Task: estimate the HSE06 on r2SCAN geometries result for an O atom (bonded to 2 In and 1 Ga; 3.73 Å from the defect) at an O vacancy (charge +2; the missing O was bonded to 1 Ga and 2 Zn; nearest metals Zn at 2.2 Å, Ga at 2.7 Å, Zn at 2.8 Å, Zn at 3.0 Å and Ga at 3.5 Å) in amorphous phase of InGaZnO4 (3 K/ps quench) (remark: such values missed their lab check; a learned potential made the glass; includes a lasting rearrangement of the glass).
Answer: oxygen-17 quadrupolar coupling C_Q 4.81 MHz

Q: What does r2SCAN give for an In atom (neighbours O at 2.09, 2.11, 2.16 and 2.25 Å; H at 1.77 Å; nearest metal In at 3.21 Å; 1.77 Å from the defect) at interstitial H (charge -1; as H on metal; nearest metals In at 1.8 Å, Zn at 2.0 Å, In at 2.6 Å, Ga at 3.0 Å and Ga at 3.2 Å) in amorphous oxide with a metal composition of In:Ga:Zn = 4:1:1 (remark: such values missed their lab check, which had only other elements; a learned potential made the glass; usually not the lowest form at this charge)?
A: The ¹¹⁵In nuclear quadrupole coupling constant (C_Q) is -352 MHz and the electric-field-gradient (EFG) asymmetry η is 0.82.

Task: estimate the HSE06 result for Cu on Zn's site in ZnTe (F-43m) (in its lowest form at each charge) (remark: not checked against measurements).
Answer: relaxation volume in charge state 0 -6.8 Å³, (dE_f/dε_∥)_min over orientations, (001) biaxial strain, tension positive, q = 0 -25 meV/%, upper bound over defect orientations of the formation energy change per unit tensile biaxial strain in the (001) plane, defect charge 0 41 meV/%, rate of change of the formation energy with uniaxial-stress tensile strain along [110], q = 0, lowest value over orientations -12 meV/% and strain derivative of the defect formation energy for uniaxial stress along [110] (tensile strain positive), charge state 0, maximum over defect orientations 20 meV/%

Q: What does TASK on r2SCAN+rVV10 geometries give for a zero-bias MIM junction of FE Hf0.5Zr0.5O2(001) (Pca2_1) with W(110) on both sides (8 cation planes thick, ordered alloy, bcc W strained to fit the film, abrupt single-domain model, polarization counted from cubic fluorite, with 1 O added for each outermost cation at its top interface, polarized toward the top interface) (remark: not checked against measurements)?
A: The n-type Schottky barrier shift at the top interface with respect to the stoichiometric case is -0.65 eV.

Q: What does r2SCAN+rVV10 on rescaled rev-vdW-DF2 geometries give for Si-terminated C49-TiSi2(021) with one Ti atom 4.2 Å below the surface replaced by Ta (a shortest, c intermediate, b longest axis) (remark: the same calculation in rev-vdW-DF2 missed its lab check on pure metals; the real surface would probably be partly covered by its own adatoms)?
A: The E_f(Ta_Ti) with respect to solid Ta and Ti is 0.50 eV and the solute segregation energy (zero at the corresponding site 4.5 Å deep, negative where this site is more stable) is -0.07 eV.

Task: estimate the ωB97X-D3(BJ) result for the transition state of the gas-phase ligand exchange Co(CH2CHCH2)(CO)3 + SiCl4 → CoCl(CO)3 + SiCl3CH2CHCH2 (triplet path, step 1 of 2).
Answer: imaginary frequency magnitude 231 cm^-1, Hirshfeld fragment charge (first reactant) 0.07 e and net unpaired spin population on the atoms from the first reactant 1.91

Q: What does RPBE on rescaled rev-vdW-DF2 geometries give for N/RuAl(110) with Al/Ru termination, N present as an atomic layer (5.3 × 10¹⁴ N atoms/cm²) (remark: the same calculation in rev-vdW-DF2 missed its lab check on pure metals)?
A: The average binding energy per N with μ_N = E(NH3, g) − (3/2) E(H2, g), negative if exothermic is 0.47 eV.

Task: estimate the r2SCAN on r2SCAN+rVV10 geometries result for intact adsorbed HCl on F-covered AlN(0001) (3 F per 4 topmost Al) (at a coverage of 1.00/nm²) (remark: the slab has an unscreened polarization field; at best metastable, as a reacted form is lower; a bond of the surface opens).
Answer: change in vacuum level on adsorption (after minus before) 0.09 eV

Task: estimate the DD-PBE0 on HSE06 geometries result for substitutional rhodium on the aluminum site in α-Al2O3 (charge -1, spin 1/2, about C1 symmetry, nucleus: O with 4 Al at 1.81 to 2.01 Å, 4.27 Å from the atom with the most spin).
Answer: isotropic ¹⁷O HFCC -3.85 MHz, axial component of the ¹⁷O hyperfine tensor, (A∥ − A_iso)/2 -0.59 MHz and spin-up minus spin-down electron count in the atom's Voronoi cell 0.003 electrons

Task: estimate the r2SCAN+rVV10 result for a shorted capacitor of tetragonal (P4mm) KNbO3 (001) between V(001) electrodes (16 cation planes thick, ending in NbO2 below and KO above, bcc V strained to fit the film, abrupt single-domain model, polarized away from the top interface, planes counted from the interface that the polarization points away from) (remark: not checked against measurements; the electrode is strained by up to 5.8%).
Answer: cation ⟨q_Bader⟩ in cation layer 13 0.83 e, cation ⟨q_Bader⟩ in cation layer 14 2.83 e, cation ⟨q_Bader⟩ in cation layer 15 0.84 e and cation ⟨q_Bader⟩ in cation layer 16 1.98 e

Q: What does LAK with a full core hole on r2SCAN geometries give for an O atom (neighbours Ga at 1.81 Å (which has 4 O), Ga at 1.91 Å (3 O), Zn at 1.94 Å (4 O); 3.16 Å from the defect) at an O vacancy (charge 0; the missing O was bonded to 3 Ga; nearest metals Ga at 1.6 Å, Ga at 1.6 Å, Ga at 2.9 Å, Zn at 3.7 Å and Ga at 3.7 Å) in gallium zinc oxide (amorphous, 5 Ga per 1 Zn) (1 eV line broadening, absolute energy scale set by the measured peak of ZnO) (remark: such values missed their lab check; a learned potential made the glass)?
A: The O K-edge XANES onset energy at σ = 0.25 Mb is 532.23 eV, the centre of gravity of the oxygen K-edge X-ray absorption spectrum over 528–548 eV is 538.74 eV, the energy of the 1st of 3 peaks in the oxygen K-edge X-ray absorption spectrum is 534.3 eV, the energy of the 2nd of 3 peaks in the O K-edge XANES is 538.4 eV and the position of the 3rd of 3 oxygen K-edge X-ray absorption peaks is 544.3 eV.

Q: What does HSE06 on r2SCAN geometries give for an O atom (bonded to 3 Ga at 1.85 to 1.89 Å) in amorphous oxide with a metal composition of In:Ga:Zn = 1:3:2 (quenched, defect-free, sample ID 8) (remark: such values missed their lab check; a learned potential made the glass)?
A: The oxygen-17 quadrupolar coupling C_Q is 6.25 MHz.